Calculated properties

Calculations on PaTe5 (space group Cmcm) with vdW-DF-cx yield a magnetization M of 0.00 μB per atom.
Calculations on Mo1 S2 Se4 W2 (space group No. 160) with HSE06+D3 yield a magnetization M of 0.00 μB per atom.
With DFT (r2SCAN), we obtain for As4 Ga6 Ge1 Te5 (space group No. 44) a magnetization M of 0.00 μB per atom.
Calculations on As9 Cl26 Sb1 (space group No. 1) with rev-vdW-DF2 yield a magnetization M of 0.00 μB per atom.